Calculated properties

## Ga-site-doped InGaZnO4 (R3m, Hf/(Hf + Ga) = 6.25 at.%, N_Hf = 7.7×10²⁰ cm⁻³), crystalline, Ga and Zn in distinct layers, ordered neutral dopants, lattice constants fixed at pristine r2SCAN values, SOC neglected
TASK on r2SCAN geometries results
remark: not checked against measurements
Fermi energy measured from the bottom of the conduction band: 0.903 eV

## ZnO (P63mc) with Mo on 2.78% of the Zn sites (1.2×10²¹ cm⁻³), periodic array of neutral dopants, at the undoped r2SCAN lattice, site symmetry 3m, no spin-orbit coupling
LAK on r2SCAN geometries results
remark: not checked against measurements; the Fermi level is uncertain
Fermi energy measured from the bottom of the conduction band: 1.589 eV

## Si-doped InGaZnO4 (R3m, 11.1% of Ga sites substituted, 1.4×10²¹ cm⁻³), crystalline, Ga and Zn in distinct layers, ordered neutral dopants, lattice constants fixed at pristine r2SCAN values, SOC neglected
LAK on r2SCAN geometries results
remark: not checked against measurements
Fermi energy measured from the bottom of the conduction band for rigid filling of the undoped host bands with as many electrons: 1.309 eV
rigid-band DOS at EF of the host at the same n-type carrier concentration: 2.1e+21 per eV per cm³

## InGaZnO4 (R3m) with Si on 25% of the Zn sites (3.1×10²¹ cm⁻³), crystal with Ga and Zn in separate layers, periodic array of neutral dopants, at the undoped r2SCAN lattice, no spin-orbit coupling
TASK on r2SCAN geometries results
remark: not checked against measurements
Fermi energy measured from the bottom of the conduction band for rigid filling of the undoped host bands with as many electrons: 2.621 eV
rigid-band DOS at EF of the host at the same n-type carrier concentration: 5.4e+21 per eV per cm³